With GFN1-xTB (tight binding), we obtain for In3P2As (P-4m2) (P-4m2 chemical order, 22% hetero-pairs) a total energy minus that of the P-4m2 configuration in which 44% of pairs are unlike of 4.300 meV atom⁻¹.